DFT results

According to r2SCAN+rVV10//rev-vdW-DF2, C40 tantalum disilicide (remark: not checked against measurements) has a Gf at 200 °C (harmonic phonon calculation) of -0.471 eV atom⁻¹, a Gf at 300 °C (harmonic phonon calculation) of -0.469 eV atom⁻¹ and a Gf at 400 °C (harmonic phonon calculation) of -0.466 eV atom⁻¹.